First-principles data

Task: estimate the DFT-r2SCAN result for Y$_2$AuAl in P4/mmm, no. 123.
Answer: V/N 23.6 Å³ per atom

Q: What does DFT-r2SCAN give for Rb$_4$NaHg$_3$F$_{12}$ in Im$\bar{3}$m, no. 229?
A: The V/N is 17.9 Å³ per atom.

Q: What does DFT-r2SCAN give for Mg$_6$Rh$_5$Cu in Immm, no. 71?
A: The V/N is 14.8 Å³ per atom.

Q: What does r²SCAN+rVV10 give for BaPdScTe$_3$ in P2$_1$/m, no. 11?
A: The V/N is 30.4 Å³ per atom.

Task: estimate the r²SCAN+rVV10 result for RbTlZn$_2$Br$_6$ in C2/c, no. 15.
Answer: V/N 35.1 Å³ per atom

Q: What does DFT-r2SCAN give for ScZrGa$_4$ in Immm, no. 71?
A: The V/N is 17.4 Å³ per atom.

Task: estimate the DFT-r2SCAN result for PrZnSbO in P4/nmm, no. 129.
Answer: V/N 21.2 Å³ per atom

Q: What does DFT-r2SCAN give for Ti$_6$CuGa in P4/mmm, no. 123?
A: The V/N is 15.9 Å³ per atom.

Q: What does r²SCAN+rVV10 give for LiInPu2Cl8 in P2/m?
A: The V/N is 28.9 Å³ per atom.

Task: estimate the DFT-r2SCAN result for Cs$_2$RbAg$_2$F$_7$ in I4/mmm, no. 139.
Answer: V/N 18.8 Å³ per atom

Task: estimate the r²SCAN+rVV10 result for C$_{14}$H$_{10}$CdN$_2$O$_5$ in P2/c, no. 13.
Answer: V/N 9.8 Å³ per atom

Q: What does r²SCAN+rVV10 give for Rb$_6$OSI$_2$ in Fm$\bar{3}$m, no. 225?
A: The V/N is 40.0 Å³ per atom.